CoGeF4 [Pmn2_1, orthorhombic]
functional: CHGNet 0.3.0 (machine-learned potential)
remark: doubtful: it relaxed to a cell whose proportions differ from the given one's by over 8%
volume per atom: 15.2 A^3/atom

SrNbS3 [Pm-3m]
functional: DFT-PBEsol
electronic DOS in a window of about ±0.2 eV centered on the Fermi energy: 0.277 states/eV per atom

FePtGa2 [P4/mmm]
functional: PBEsol+DMFT
largest local d moment surviving at long times in the paramagnet: 0.671 Bohr magnetons
maximum instantaneous local moment of a d shell: 1.833 Bohr magnetons
mass enhancement factor: 2.019

ordered Mg0.8Zn0.2S0.2Se0.8 [P1, triclinic], -1% strain applied along the [001] axis
functional: DFT-HSE06
a-axis lattice constant: 5.856 Å
cell length b: 7.156 Å
unit-cell parameter c: 7.079 Å
mass density: 3.423 g/cm3
average nearest-neighbour interatomic distance: 2.467 Å
minimum distance from S to its nearest neighbors: 2.374 Å

GeZnSi2O6 [P3m1, trigonal]
functional: MACE-MPA-0 (machine-learned potential)
volume per atom: 10.7 A^3/atom

CuFeBr2I2 [P1, triclinic]
functional: DFT-HSE06
a-axis lattice constant: 6.307 Å
cell length b: 6.342 Å
unit-cell parameter c: 6.948 Å
mass density: 4.002 g/cm3
average nearest-neighbour interatomic distance: 2.450 Å
minimum distance from Br to its nearest neighbors: 2.361 Å

Ni-Ag-Pt-Cu compound Ni3Ag2PtCu9 [Cm, monoclinic]
functional: DFT-r2SCAN
electronic DOS in a window of about ±0.4 eV centered on the Fermi energy: 0.552 states/eV per atom
DOS spin polarization near E_F: -38.99 %
maximum spin magnetic moment on a single atom: 0.542 Bohr magnetons

W-Mo compound W5Mo4 [I4/mmm, tetragonal], +1.5% strain applied along the [110] axis
functional: EAM (force field)
volume per atom: 15.9 A^3/atom